Simulation summary

[r²SCAN+rVV10] polar o-phase (Pca21) HfO2 (011) film with 8 layers of metal ions and vacuum on both sides, polar axis c, with 1 HF taken up on each face per 37 Å² cell (remark: not checked against measurements; it may have no barrier to the lower form; only metastable): average bond length in cation layer 1 from the positive polar surface = 2.072 Å, average bond length in cation layer 2 from the positive polar surface = 2.137 Å, average bond length in cation layer 3 from the positive polar surface = 2.112 Å, average bond length in cation layer 4 from the positive polar surface = 2.119 Å, average bond length in cation layer 5 from the positive polar surface = 2.113 Å, average bond length in cation layer 6 from the positive polar surface = 2.119 Å